With r²SCAN, we obtain for cubic AlRuPdIn in F-43m, no. 216 a density of 9.486 g/cm^3, a mean nearest-neighbour distance of 2.708 Å, a cell parameter a of 6.254 Å and an average distance from the Al site to its 8 nearest neighbors of 2.708 Å.
Calculations on monoclinic W2NbMo5 in C2/m, no. 12 with r²SCAN yield a density of 12.23 g/cm^3, a mean nearest-neighbour distance of 2.745 Å, a cell parameter a of 6.344 Å, a b lattice parameter of 8.961 Å, a c of 5.492 Å and a lattice parameter β (conventional cell) of 125.1 °.
With GGA-PBEsol, we obtain for trigonal Cu3Y3SeS5 in P31m, no. 157 a density of 4.277 g/cm^3, a mean nearest-neighbour distance of 2.420 Å, a cell parameter a of 7.232 Å, a c of 5.971 Å and an average distance from the Y site to its 4 nearest neighbors of 2.580 Å.
With r²SCAN, we obtain for rhombohedral Al4P3Bi in R3m, no. 160 a density of 3.700 g/cm^3, a mean nearest-neighbour distance of 2.410 Å, a cell parameter a of 4.008 Å, a c of 39.67 Å and an average distance from the Bi site to its 4 nearest neighbors of 2.640 Å.
Calculations on hexagonal La2LuScO6 in P-6m2, no. 187 with r²SCAN yield a density of 5.101 g/cm^3, a mean nearest-neighbour distance of 2.250 Å, a cell parameter a of 6.041 Å, a c of 6.115 Å and an average distance from the Lu site to its 6 nearest neighbors of 2.239 Å.
Calculations on tetragonal TaSiGe in P4/nmm, no. 129 with GGA-PBEsol yield a density of 9.821 g/cm^3, a mean nearest-neighbour distance of 2.603 Å, a cell parameter a of 3.441 Å, a c of 8.046 Å and an average distance from the Ge site to its 9 nearest neighbors of 2.804 Å.
With r²SCAN, we obtain for tetragonal Cd3Hg2Se5 in I-4m2, no. 119 a density of 6.461 g/cm^3, a mean nearest-neighbour distance of 2.662 Å, a cell parameter a of 4.356 Å, a c of 30.70 Å and an average distance from the Se site to its 4 nearest neighbors of 2.665 Å.
With HSE06, we obtain for monoclinic Zn2Cd4Te5Se in Cm, no. 8 a density of 5.603 g/cm^3, a mean nearest-neighbour distance of 2.685 Å, a cell parameter a of 22.17 Å, a b lattice parameter of 4.486 Å, a c of 7.786 Å and a lattice parameter β (conventional cell) of 96.78 °.
With r²SCAN+rVV10, we obtain for Pb4Br4I3Cl in Cm a density of 5.687 g/cm^3, a mean nearest-neighbour distance of 3.043 Å, a cell parameter a of 14.31 Å, a b lattice parameter of 8.901 Å, a c of 8.368 Å and a lattice parameter β (conventional cell) of 121.0 °.
Calculations on HfPb in Cmcm with r²SCAN yield a density of 13.12 g/cm^3, a mean nearest-neighbour distance of 2.988 Å, a cell parameter a of 4.173 Å, a b lattice parameter of 10.96 Å, a c of 4.271 Å and an average distance from the Hf site to its 9 nearest neighbors of 3.091 Å.
Calculations on tetragonal Fe2SnGe in P4/mmm, no. 123 with GGA-PBEsol yield a density of 9.493 g/cm^3, a mean nearest-neighbour distance of 2.582 Å, a cell parameter a of 4.202 Å, a c of 3.001 Å and an average distance from the Sn site to its 8 nearest neighbors of 2.582 Å.
Calculations on NiPt3Si8 in Pm-3m with r²SCAN yield a density of 7.876 g/cm^3, a mean nearest-neighbour distance of 2.402 Å, a cell parameter a of 5.679 Å, a mean interatomic distance between nickel and its 8 nearest neighbouring atoms of 2.373 Å and a mean interatomic distance between platinum and its 8 nearest neighbouring atoms of 2.489 Å.